Computed values

At the r²SCAN ΔSCF on HSE06 geometries level, an N atom (bonded to 1 H at 1.02 Å and 3 Ga at 1.93 Å; 0.9 Å into the GaN from the interface at the N face (000-1) of GaN) in a stack of slab of GaN with SiO2-covered polar faces (remark: atoms' shifts narrowly missed their lab check; one small model of the interface) shows a ΔBE(N 1s) vs. the GaN interior mean of 0.60 eV.
At the r²SCAN ΔSCF on r²SCAN+rVV10 geometries level, an N atom (in C6H18HfN3; bonded to 2 C and Hf, and to Zn of the surface; one of 2 alike) of the adsorbed product of the step O-H* + Hf(NMe2)4 → O-Hf(NMe2)3* + HNMe2 on hydroxylated (0001) surface of wurtzite ZnO with 5.6 bridging OH groups per nm² (areal coverage of 0.92 per square nanometer) (remark: not checked against measurements; the slab has an unscreened polarization field; the product may have lower forms) shows a N 1s binding energy shift relative to N bonded to 2 C and one Hf in gas-phase TDMAH of -2.05 eV, an initial-state term of ΔEB(N 1s), referenced to N coordinated to 2 C and Hf in the free Hf(NMe₂)₄ molecule of -0.90 eV and a N 1s BE shift, final-state part (ref. N bonded to 2 C and Hf in TDMAH gas) of -1.15 eV.